DFT results

## amorphous SiO$_2$ (OSiMe3: 2.1 nm⁻², OH: 2.1 nm⁻²), I atom (bonded to Hf; one of 4 alike) of intact adsorbed HfI4, 0.69 nm⁻² coverage
HSE06 ΔSCF on r2SCAN+rVV10 geometries results
remark: not checked against measurements; one small patch, and a learned potential made the glass; the surface is metastable, as it has a lower form
core-level I 3d5/2 binding-energy shift (relative to I bonded to Hf in gaseous HfI4): -2.52 eV

## hydroxylated anatase TiO$_2$ (001) facet with 4.7 singly coordinated OH groups per nm², I atom (in I2Ti; bonded to Ti; accepting an H bond from O; one of 2 alike) of the adsorbed product of the step O-H* + O-TiI3* → (O)2TiI2* + HI (earlier: TiI4 binds at O-H and loses I as HI), 0.78 nm⁻² coverage
r2SCAN ΔSCF on r2SCAN+rVV10 geometries results
remark: not checked against measurements; the real surface's full reconstruction is left out; the product may have lower forms
core-level I 3d5/2 binding-energy shift (relative to I bonded to Ti in gaseous titanium tetraiodide): -1.10 eV
initial-state part of the I 3d5/2 shift (relative to I bonded to Ti in gaseous titanium tetraiodide): -0.31 eV
final-state (screening) part of the I 3d5/2 shift (relative to I bonded to Ti in gaseous titanium tetraiodide): -0.79 eV

## bare m-ZrO$_2$($\bar{1}$11) surface, I atom (bonded to Hf) of intact adsorbed HfI4, 0.75 nm⁻² coverage
HSE06 ΔSCF on r2SCAN+rVV10 geometries results
remark: not checked against measurements
core-level I 3d5/2 binding-energy shift (relative to I bonded to Hf in gaseous HfI4): -2.41 eV

## adsorbate-free Rh (111) facet, I atom (bonded to Ti, and to 2 Rh of the surface) of intact adsorbed TiI4, 1.01 nm⁻² coverage
r2SCAN ΔSCF on r2SCAN+rVV10 geometries results
remark: not checked against measurements; partly dissociated, with a bond stretched by over 18%; at best metastable, as a reacted form is lower
core-level I 3d5/2 binding-energy shift (relative to I bonded to Ti in gaseous titanium tetraiodide, after adding the adsorbate-free surface's work function): -1.19 eV
initial-state part of the I 3d5/2 shift (relative to I bonded to Ti in gaseous titanium tetraiodide, after adding the adsorbate-free surface's work function): 1.22 eV
final-state (screening) part of the I 3d5/2 shift (relative to I bonded to Ti in gaseous titanium tetraiodide, after adding the adsorbate-free surface's work function): -2.41 eV

## clean NiSi(010) surface (indexed in Pnma with b as the shortest axis), I atom (bonded to Si) of intact adsorbed SiI4, 0.89 nm⁻² coverage
RPBE ΔSCF on r2SCAN+rVV10 geometries results
remark: not checked against measurements; the thin slab distorts; the surface is metastable, as it has a lower form; partly dissociated, with a bond stretched by over 18%; at best metastable, as a reacted form is lower; a charge-transfer final state, so the main line may lie higher
core-level I 3d5/2 binding-energy shift (relative to I bonded to Si in gaseous SiI4, after adding the adsorbate-free surface's work function): -2.17 eV